| crystal | case | method | remark | average bond length d_av of Mg [angstrom] | length of the shortest bond to any magnesium atom [angstrom] | CN_eff(Mg) | maximum Mg displacement from the ideal position [angstrom] | average bond length d_av of Zn [angstrom] | length of the shortest bond to any zinc atom [angstrom] |
|---|---|---|---|---|---|---|---|---|---|
| (111) rs-MgO/rs-ZnO SL | R-3m phase, 1/1 cation-layer periodicity, no external stress | r2SCAN+rVV10 | not checked against measurements | 2.091 | 2.091 | 6 | 0.00 | 2.133 | 2.133 |